Calculated properties

At the mBJ level, NaSrGeNbO6 (space group F-43m, cubic) shows an electron effective mass of 1.39 m₀.
At the SevenNet-l3i5 (machine-learned potential) level, Cu2UP2 (space group P-3m1, trigonal) shows an average volume per atom of 16.6 Å3/atom.